Simulation summary

- C5Ge8SiSn6 (#6): GGA-PBEsol energy of mixing from Sn3Ge4Si3 and Sn3Ge4C3 in the R3m structure 54.91 meV/atom